DFT results

At the DFT-r2SCAN level, an O atom (bonded to 2 In and 1 Zn; 3.15 Å from the defect) at an O vacancy holding one H (charge -1; as H on metal; the missing O was bonded to 2 In and 1 Zn; nearest metals In at 1.9 Å, In at 2.0 Å, In at 2.6 Å, Ga at 3.2 Å and Ga at 3.3 Å) in InGaZnO$_{4}$ (amorphous, quench rate = 270 K/ps) (remark: such values missed their lab check; a learned potential made the glass; metals trap two of the electrons, and in HSE06 such forms are almost never as stable as charge +1; includes a lasting rearrangement of the glass) shows a ¹⁷O quadrupole coupling C_Q (eQV_zz/h) of 4.08 MHz and an asymmetry η$_{Q}$ of the quadrupole coupling tensor of 0.47.